DFT results

bare C54-phase TiSi2(001), surface Si atom (bonded to 4 Ti and 3 Si, and to Zn of the adsorbate; level with the adsorbate-free surface's top heavy atom; one of 2 alike) beside intact adsorbed ZnEt2, adsorbed at a surface density of 0.64 × 10¹⁴ per cm²
functional: r²SCAN ΔSCF on r²SCAN+rVV10 geometries
remark: its lab check passed, but had no case like this; the thin slab distorts; the surface is metastable, as it has a lower form
binding energy of the Si 2p3/2 photoemission line (zero at the Fermi level, calibrated using one measured line): 98.96 eV
Si 2p3/2 chemical shift referenced to the substrate's own Si 2p3/2 line: -0.01 eV
initial-state contribution to the Si 2p3/2 core-level shift relative to the substrate peak: 0.10 eV
Si 2p3/2 core-level shift from the substrate line (final-state part only): -0.11 eV

clean m-HfO2(-111), Si atom (in F3Si; bonded to 3 F, and to O of the surface) of reacted SiF4 (split into F3Si (on Hf and O) and F (on Hf)), adsorbed at a surface density of 0.76 × 10¹⁴ per cm²
functional: HSE06 ΔSCF on r²SCAN+rVV10 geometries
remark: its lab check passed, but had no case like this; other products may be lower
Si 2p3/2 BE (vs. E_vac of the adsorbate-free surface, one-point calibration to experiment): 109.80 eV

Si(100)-p(2×2) (clean, buckled dimers), surface Si atom (bonded to 3 Si, and to O of the adsorbate; 0.3 Å below the adsorbate-free surface's top heavy atom) beside reacted HCOOH (split into CHO2 (on Si) and H (on Si)), adsorbed at a surface density of 0.85 × 10¹⁴ per cm²
functional: HSE06 ΔSCF on r²SCAN+rVV10 geometries
remark: other products may be lower
Si 2p3/2 BE (vs. E_vac of the adsorbate-free surface, one-point calibration to experiment): 105.23 eV
Si 2p3/2 chemical shift referenced to the substrate's own Si 2p3/2 line: 0.94 eV

adsorbate-free Cu(111), Si atom (bonded to 2 H, and to 2 Cu of the surface) of intact adsorbed SiH2I2, adsorbed at a surface density of 1.14 × 10¹⁴ per cm²
functional: r²SCAN ΔSCF on r²SCAN+rVV10 geometries
remark: its lab check passed, but had no case like this; partly dissociated, with a bond stretched by over 18%; at best metastable, as a reacted form is lower
binding energy of the Si 2p3/2 photoemission line (zero at the Fermi level, calibrated using one measured line): 100.17 eV

bare monoclinic ZrO2(-111), Si atom (in H6NSi2; bonded to 3 H and N; one of 2 alike) of reacted trisilylamine (split into SiH3 (on O) and H6NSi2 (on Zr)), coverage 0.75 per nm²
functional: HSE06 ΔSCF on r²SCAN+rVV10 geometries
remark: its lab check passed, but had no case like this; other products may be lower
Si 2p3/2 BE (vs. E_vac of the adsorbate-free surface, one-point calibration to experiment): 105.86 eV

silylated SiO2 (α-cristobalite, (101) face) with 2.4 –OSi(CH₃)₃ and 2.4 residual OH per nm², surface Si atom (bonded to O and 2 C, and to O of the adsorbate; 1.2 Å below the adsorbate-free surface's top heavy atom) beside reacted butanal (turned into C5H11O (with CH3 from the slab, on Si)), adsorbed at a surface density of 0.61 × 10¹⁴ per cm²
functional: HSE06 ΔSCF on r²SCAN+rVV10 geometries
remark: its lab check passed, but had no case like this; one of several forms of this termination; other products may be lower
Si 2p3/2 BE (vs. E_vac of the adsorbate-free surface, one-point calibration to experiment): 106.27 eV
Si 2p3/2 chemical shift referenced to the substrate's own Si 2p3/2 line: -1.60 eV

bare β-Si3N4 (0001) surface, surface Si atom (bonded to 3 N, and to Cl of the adsorbate; 0.2 Å below the adsorbate-free surface's top heavy atom) beside reacted SiMe3Cl (split into C3H8Si (on N and Si), H (on N) and Cl (on Si)), adsorbed at a surface density of 0.67 × 10¹⁴ per cm²
functional: r²SCAN ΔSCF on r²SCAN+rVV10 geometries
remark: its lab check passed, but had no case like this; the surface is metastable, as it has a lower form; other products may be lower
Si 2p3/2 BE (vs. E_vac of the adsorbate-free surface, one-point calibration to experiment): 107.59 eV
Si 2p3/2 chemical shift referenced to the substrate's own Si 2p3/2 line: 0.78 eV
initial-state contribution to the Si 2p3/2 core-level shift relative to the substrate peak: 0.76 eV
Si 2p3/2 core-level shift from the substrate line (final-state part only): 0.02 eV

adsorbate-free Ru(0001), Si atom (bonded to 4 O) of intact adsorbed Si(OEt)4, adsorbed at a surface density of 0.99 × 10¹⁴ per cm²
functional: PBEsol ΔSCF on r²SCAN+rVV10 geometries
remark: its lab check passed, but had no case like this; the hole is probably overscreened in this small cell
binding energy of the Si 2p3/2 photoemission line (zero at the Fermi level, calibrated using one measured line): 103.19 eV

(0001) surface of 4H-SiC with every top-layer Si atom terminated by a single OH, Si atom (in C3H9Si; bonded to 3 C, and to O of the surface) of the adsorbed product of the step O-H* + SiMe3(NMe2) → O-SiMe3* + HNMe2, adsorbed at a surface density of 1.02 × 10¹⁴ per cm²
functional: r²SCAN ΔSCF on r²SCAN+rVV10 geometries
remark: its lab check passed, but had no case like this; an idealized termination; the product may have lower forms
Si 2p3/2 BE (vs. E_vac of the adsorbate-free surface, one-point calibration to experiment): 105.75 eV
Si 2p3/2 chemical shift referenced to the substrate's own Si 2p3/2 line: 0.42 eV
initial-state contribution to the Si 2p3/2 core-level shift relative to the substrate peak: -0.73 eV
Si 2p3/2 core-level shift from the substrate line (final-state part only): 1.15 eV

bare NiSi(010), in the setting Pnma, whose b is the shortest axis, surface Si atom (bonded to 4 Ni and Si, and to C and Co of the adsorbate; 0.1 Å above the adsorbate-free surface's top heavy atom) beside intact adsorbed CoCp(CO)2, coverage 0.89 per nm²
functional: PBEsol ΔSCF on r²SCAN+rVV10 geometries
remark: its lab check passed, but had no case like this; the thin slab distorts; the surface is metastable, as it has a lower form; partly dissociated, with a bond stretched by over 18%; a bond of the surface opens
binding energy of the Si 2p3/2 photoemission line (zero at the Fermi level, calibrated using one measured line): 99.58 eV
Si 2p3/2 chemical shift referenced to the substrate's own Si 2p3/2 line: -0.19 eV

bare CoSi2(111) slab whose topmost trilayer is Si–Co–Si, surface Si atom (bonded to 3 Co and 3 Si, and to Si of the adsorbate; level with the adsorbate-free surface's top heavy atom; one of 2 alike) beside reacted SiH2I2 (split into SiH2 (on Co and Si) and 2 × I (on Co and Si)), adsorbed at a surface density of 0.91 × 10¹⁴ per cm²
functional: PBEsol ΔSCF on r²SCAN+rVV10 geometries
remark: its lab check passed, but had no case like this; other products may be lower
binding energy of the Si 2p3/2 photoemission line (zero at the Fermi level, calibrated using one measured line): 99.29 eV
Si 2p3/2 chemical shift referenced to the substrate's own Si 2p3/2 line: -0.28 eV

bare NiAl(110), Si atom (bonded to 2 Ni and Al of the surface) of reacted SiI4 (split into Si (on Al and Ni) and 4 × I (on Al and Ni)), coverage 1.08 per nm²
functional: PBEsol ΔSCF on r²SCAN+rVV10 geometries
remark: its lab check passed, but had no case like this; other products may be lower
binding energy of the Si 2p3/2 photoemission line (zero at the Fermi level, calibrated using one measured line): 98.92 eV

(0001) surface of AlN with three fluorine atoms for every four outermost aluminum atoms, Si atom (in Cl3Si; bonded to 3 Cl, and to F of the surface) of reacted SiCl4 (split into Cl3Si (on F) and Cl (on Al)), adsorbed at a surface density of 1.00 × 10¹⁴ per cm²
functional: HSE06 ΔSCF on r²SCAN+rVV10 geometries
remark: its lab check passed, but had no case like this; the slab has an unscreened polarization field; the slab's own field lowers the top's lines by roughly 0.55 eV against the substrate's; other products may be lower
Si 2p3/2 BE (vs. E_vac of the adsorbate-free surface, one-point calibration to experiment): 111.07 eV

fluorinated (0001) surface of α-Al2O3 with a bridging F density of 15.3 nm⁻², Si atom (in SiH2; bonded to 2 H, and to F and Al of the surface) of reacted SiH2 (turned into FH2Si (with F from the slab, on Al)), adsorbed at a surface density of 0.73 × 10¹⁴ per cm²
functional: HSE06 ΔSCF on r²SCAN+rVV10 geometries
remark: its lab check passed, but had no case like this; other products may be lower
Si 2p3/2 BE (vs. E_vac of the adsorbate-free surface, one-point calibration to experiment): 106.61 eV

Ir(111), with a quarter layer of O in fcc hollows (2×2), Si atom (bonded to 3 C and Cl) of intact adsorbed SiMe3Cl, coverage 0.98 per nm²
functional: r²SCAN ΔSCF on r²SCAN+rVV10 geometries
remark: its lab check passed, but had no case like this; at best metastable, as a reacted form is lower
binding energy of the Si 2p3/2 photoemission line (zero at the Fermi level, calibrated using one measured line): 100.91 eV

adsorbate-free Mo(110), Si atom (bonded to 3 H and N, and to 3 Mo of the surface) of intact adsorbed SiH3(NiPr2), adsorbed at a surface density of 0.89 × 10¹⁴ per cm²
functional: r²SCAN ΔSCF on r²SCAN+rVV10 geometries
remark: its lab check passed, but had no case like this; at best metastable, as a reacted form is lower
binding energy of the Si 2p3/2 photoemission line (zero at the Fermi level, calibrated using one measured line): 100.38 eV

clean MgO(100), Si atom (in C3H9Si; bonded to 3 C, and to O of the surface) of reacted SiMe3Cl (split into C3H9Si (on O) and Cl (on Mg)), adsorbed at a surface density of 0.71 × 10¹⁴ per cm²
functional: r²SCAN ΔSCF on r²SCAN+rVV10 geometries
remark: its lab check passed, but had no case like this; other products may be lower
Si 2p3/2 BE (vs. E_vac of the adsorbate-free surface, one-point calibration to experiment): 105.55 eV

gaseous trimethoxy(propyl)silane (Si(nPr)(OMe)3), Si atom (bonded to 3 O and C), free gas-phase molecule
functional: RPBE ΔSCF on r²SCAN+rVV10 geometries
Si 2p3/2 core ionization energy (vacuum-level reference, calibrated using one measured peak): 106.97 eV
Si 2p3/2 CLS relative to Si coordinated to 4 H in an isolated SiH4 molecule: -0.13 eV

gaseous tetramethylsilane (SiMe4), Si atom (bonded to 4 C), isolated molecule
functional: PBEsol ΔSCF on r²SCAN+rVV10 geometries
Si 2p3/2 core ionization energy (vacuum-level reference, calibrated using one measured peak): 105.74 eV
Si 2p3/2 CLS relative to Si coordinated to 4 H in an isolated SiH4 molecule: -1.36 eV

adsorbate-free Co(0001), Si atom (in C6H18N3Si; bonded to 3 N, and to 3 Co of the surface) of reacted SiH(NMe2)3 (split into C6H18N3Si (on Co) and H (on Co)), adsorbed at a surface density of 1.19 × 10¹⁴ per cm²
functional: RPBE ΔSCF on r²SCAN+rVV10 geometries
remark: its lab check passed, but had no case like this; other products may be lower
binding energy of the Si 2p3/2 photoemission line (zero at the Fermi level, calibrated using one measured line): 100.65 eV